Calculated properties

## H(ads) on Mo(110) predosed with H to 4.6 atoms per nm², 1.75 nm² cell
RPBE//rev-vdW-DF2 results
remark: the same calculation in rev-vdW-DF2 missed its lab check on clean surfaces; the clean surface's cell may differ in width
change in adsorption energy from the clean surface (positive if weaker): -0.03 eV